First-principles data

Sc5AsS4 [Immm] | SCAN+rVV10 | E_form -2.1 eV/atom
ordered Mg1.5Cd0.5Hf2Ni3 [Pm] | PET-OMat-S (machine-learned potential) | E_form -0.2 eV/atom